crystal; symmetry; case; functional; remark; result
monoclinic HfO2; P21/c; defect pair of nitrogen on the oxygen site and nitrogen on the oxygen site, at O sites with 3 Hf neighbors (average 2.08 Å) and 3 Hf neighbors (average 2.08 Å), spin moment 1 μB in the +1 charge state and 0 μB in the 0 charge state; DD-r2SCAN; "it has rearranged away from the named sites; one charge is never the lowest (negative U); the host also self-traps holes; from an extrapolated curve; such barriers missed their lab check, and real ones can be far lower"; classical hole capture barrier at charge 0 from the configuration coordinate diagram 0.65 eV
NiSi; Pnma; pair formed by an off-center O_Ni substitutional defect and an interstitial H atom, MnP prototype, 96-site cell, d = 2.32 Å, non-overlapping host neighbour shells, H neighbours: 2 Ni + 1 Si, O neighbours: 3 Si; r2SCAN; -; O off-site displacement 1.14 Å